Computed values

ordered Si<sub>1.5</sub>Ge<sub>1.5</sub>N<sub>4</sub> in R3, rhombohedral, uniaxial [0001] strain of +3% by DFT (PBEsol) → average lateral strain -0.612 %
Pd<sub>5</sub>CdAs in P4/mmm, tetragonal, uniaxial [001] strain of -0.75% by DFT (PBE) → average lateral strain 0.270 %
In<sub>2</sub>GaAlP<sub>4</sub> in R3m, rhombohedral, uniaxial [11-20] strain of +1.2% by DFT (PBE) → average lateral strain -0.299 %
TiSi<sub>2</sub>C<sub>3</sub> in P3m1, trigonal, uniaxial [0001] strain of +3% by DFT (PBE) → average lateral strain -0.497 %